Relaxed structures from a DFT study of these cases:
- P on Si's site with added H near the interface of Si4O5N2 on Si(001)
- P on Si's site near the interface of Si4O5N2 on Si(001)

They can include metastable forms and reference structures, such as a clean host or a free molecule. Learned potentials proposed many of the starting structures, and made any amorphous part.

A periodic cell (H7N22O54PSi153), relaxed in HSE06:
237
Lattice="11.5491 0 0 0 11.5491 0 -0.5436 -0.5228 28.8671" pbc="T T T"
O 10.91 7.272 0.163
O 0.385 11.341 0.332
O 3.296 11.304 0.344
Si 10.292 11.406 0.524
Si 9.297 3.818 0.579
O 5.149 6.019 0.615
Si 4.936 11.236 0.634
Si 2.196 3.551 0.662
Si 4.571 7.527 0.677
Si 5.18 3.279 0.831
Si 9.469 7.432 1.002
Si 2.271 7.569 1.041
Si 1.84 11.337 1.138
Si 9.557 1.772 1.84
O 5.55 8.062 1.862
Si 1.795 5.507 2.044
Si 9.549 9.561 1.974
Si 5.475 1.448 2.139
Si 5.463 5.225 2.052
Si 1.843 1.816 2.242
Si 9.375 5.5 2.232
Si 5.527 9.653 2.302
Si 1.812 9.408 2.395
Si 7.567 1.702 3.284
Si 11.359 1.838 3.423
Si 11.398 5.538 3.436
Si 7.387 5.584 3.428
Si 7.612 9.636 3.402
Si 3.646 5.545 3.524
Si 11.332 9.438 3.527
Si 3.698 1.707 3.646
Si 3.683 9.553 3.753
Si 7.495 7.592 4.712
Si 7.483 3.634 4.753
Si 11.346 7.479 4.816
Si 11.368 11.429 4.797
Si 7.572 11.46 4.84
Si 3.697 3.669 4.929
Si 11.37 3.681 4.864
Si 3.692 7.498 4.885
Si 3.64 11.431 5.069
Si 9.402 7.52 6.143
Si 1.738 3.654 6.237
Si 5.63 3.657 6.245
Si 9.408 3.677 6.167
Si 1.725 7.519 6.187
Si 5.635 7.538 6.191
Si 9.478 11.434 6.197
Si 1.672 11.407 6.276
Si 5.646 11.393 6.253
Si 9.407 5.608 7.532
Si 9.444 9.473 7.506
Si 5.624 1.744 7.612
Si 1.718 1.76 7.624
Si 9.445 1.777 7.583
Si 1.706 5.607 7.561
Si 5.641 5.625 7.579
Si 1.717 9.442 7.56
Si 5.625 9.436 7.589
Si 3.673 1.723 8.93
Si 3.644 5.587 8.901
Si 11.333 5.616 8.926
Si 3.654 9.438 8.921
Si 7.559 9.464 8.922
Si 11.352 9.485 8.901
Si 7.532 1.736 8.964
Si 11.357 1.769 8.966
Si 7.543 5.602 8.956
P 3.579 7.503 10.208
Si -0.179 -0.169 10.319
Si 7.517 -0.185 10.336
Si -0.185 3.688 10.3
Si 3.683 3.651 10.284
Si 7.509 3.665 10.287
Si 7.601 7.549 10.267
Si -0.175 7.584 10.253
Si 3.667 11.354 10.32
H 5.445 9.214 10.526
Si 5.583 7.906 11.438
Si 1.761 3.647 11.638
Si 9.428 3.648 11.622
Si 1.742 7.535 11.623
Si 9.493 7.604 11.644
Si 1.76 -0.169 11.69
Si 5.571 -0.158 11.697
Si 9.453 -0.154 11.69
Si 5.593 3.735 11.651
Si 5.497 5.839 12.725
Si 9.473 5.619 12.848
Si 5.568 1.788 13.012
Si 1.771 5.578 12.958
Si 1.749 1.753 13.068
Si 9.442 1.767 13.058
Si 1.847 9.455 13.062
Si 9.459 9.5 13.085
Si 5.66 9.56 13.185
Si 7.466 5.838 13.976
Si -0.211 5.452 14.24
Si 3.723 5.697 14.277
Si -0.184 1.716 14.439
Si 3.683 1.83 14.434
Si 7.479 1.761 14.383
Si -0.124 9.415 14.382
Si 3.734 9.473 14.548
Si 7.59 9.658 14.562
Si 7.318 3.92 15.245
Si -0.116 7.37 15.527
Si 7.536 7.558 15.579
Si 3.614 3.835 15.725
Si -0.174 -0.234 15.798
Si 3.73 -0.078 15.818
Si -0.262 3.629 15.822
Si 3.741 7.476 15.864
Si 7.635 0.029 16.069
Si 9.058 3.89 16.718
Si 5.624 4.468 16.78
Si 9.487 7.087 16.764
Si 5.789 6.814 16.942
Si 1.697 6.882 16.921
Si 1.745 0.211 17.02
H 1.708 1.71 17.015
Si 1.708 4.383 17.054
Si 5.578 -0.02 17.309
N 9.299 5.439 17.412
Si 9.685 -0.021 17.473
O 8.287 2.775 17.727
O 1.396 7.844 18.225
O 5.364 10.136 18.21
O 6.041 3.964 18.321
N 5.64 1.367 18.417
N 9.759 7.65 18.4
O 9.471 10.249 18.448
O 10.248 1.129 18.532
O 1.985 3.722 18.54
O 6.296 6.99 18.498
Si 6.9 2.611 18.579
Si 9.701 6.027 18.944
Si 1.848 -0.035 19.355
Si 9.386 8.954 19.409
O 11.132 5.473 19.463
N 3.562 -0.083 19.609
O 3.424 8.688 19.563
Si 4.431 9.963 19.551
Si 1.819 8.386 19.68
Si 4.539 1.343 19.783
N 1.05 1.504 19.945
Si 7.144 7.081 19.879
Si 10.876 1.33 20.034
Si 1.924 3.057 20.022
N 7.803 8.683 20.013
N 1.196 10.003 20.042
O 7.419 2.313 20.073
N 8.49 5.946 20.124
N 3.481 2.538 20.569
O 1.363 7.121 20.677
O 10.382 9.039 20.74
O 7.56 -0.294 20.826
Si 0.448 5.725 20.815
O 5.414 9.725 20.81
O 10.623 0 20.904
O 10.156 2.496 20.905
H 6.146 6.854 20.927
O 1.326 4.316 20.96
Si 7.015 9.753 21.074
Si 7.051 1.2 21.216
Si -0.09 10.199 21.169
N 5.373 1.186 21.326
Si 9.019 5.662 21.729
N 10.753 5.893 22.03
H 2.916 0.522 22.079
Si 3.885 1.62 22.066
O 8.647 4.167 22.213
Si 9.257 2.679 22.264
O 7.985 1.68 22.441
O 8.088 6.695 22.561
O 7.304 9.265 22.604
O 0.545 10.364 22.663
Si 7.217 7.815 23.319
O 5.631 7.428 23.374
O 3.96 2.039 23.641
O 10.155 2.437 23.576
H 1.255 4.742 23.727
Si 10.954 6.169 23.723
O 10.793 7.747 24.092
Si 1.005 10.885 24.155
H 7.074 4.377 24.345
N 0.846 5.456 24.314
O 3.226 8.078 24.348
O 2.505 -0.055 24.361
O 9.636 5.542 24.451
O 0.039 0.539 24.616
Si 4.707 7.505 24.699
Si 3.583 1.038 24.909
Si 10.479 1.655 24.947
N 7.819 7.748 24.923
N 0.881 9.481 25.125
N 7.11 4.949 25.175
Si 8.378 6.091 25.314
O 4.902 0.254 25.426
O 4.61 6.021 25.381
Si 10.909 8.752 25.363
Si 2.192 8.488 25.549
O 9.785 9.902 25.473
O 9.208 0.906 25.617
N 5.369 8.611 25.838
O 11.002 2.761 25.99
Si 1.339 5.537 25.965
Si 7.05 8.826 26.045
N 7.264 10.547 26.043
O 3.043 1.956 26.126
Si 5.739 5.14 26.175
O 1.801 7.063 26.216
Si 8.893 11.008 26.269
O 2.471 4.463 26.393
Si 5.914 -0.093 26.662
O 10.897 7.905 26.734
O 2.951 9.356 26.667
N 5.097 3.673 26.806
N 8.872 6.162 26.937
Si 3.402 3.287 27.014
N -0.005 5.239 27.008
Si 4.444 9.088 27.189
O 6.459 1.288 27.309
Si -0.406 3.601 27.355
O 6.301 6.021 27.428
Si 10.46 6.502 27.427
O 7.449 8.373 27.558
Si 6.066 2.743 27.939
Si 7.631 6.79 27.945
N 5.085 10.528 27.892
O 9.214 11.012 27.862
O 0.707 2.832 28.224
O 4.367 7.887 28.25
O 9.873 3.574 28.32
O 7.422 3.41 28.506
H 1.211 7.273 28.55
N 3.182 2.985 28.729
